| crystal | space group | method | result |
|---|---|---|---|
| Y2RuPtC | P4/mmm | r²SCAN | D(EF) 0.43 per eV per atom |
| Dy5NiPb3 | P6_3/mcm | r²SCAN | modulus of rigidity 36.3 GPa; modulus of elasticity in tension 91.7 GPa; Poisson's ratio ν 0.26; crystal density 10.3 g cm⁻³; bulk modulus 62.9 GPa; A^U 0.14 |
| LiBaPd2Ge2 | P-3m1 | r²SCAN | reflectance at 450 nm 44 %; reflectance at 550 nm 62 %; reflectance at 633 nm 53 %; reflectance at 650 nm 53 % |
| HfMnRh2 | P4/mmm | r²SCAN | resistivity–mean free path product along the worst axis 30.9 ×10⁻¹⁶ Ω m²; transport spin polarization -37 % |